First-principles data

| formula | case | functional | remark | net Bader charge of the aluminum atom in the ground state [e] | Bader charge on Al in the core-hole state, including the charge of the hole [e] |
|---|---|---|---|---|---|
| non-crystalline Al2O3 carrying 7.2 OH per nm² of surface | surface Al atom (bonded to 5 O, and to O of the adsorbate; 2.0 Å below the adsorbate-free surface's top heavy atom) beside intact adsorbed hexafluoroacetylacetone (enol), adsorption density 0.90 nm⁻² | r2SCAN on r2SCAN+rVV10 geometries | one small patch, and a learned potential made the glass; the surface is metastable, as it has a lower form | 2.53 | 2.99 |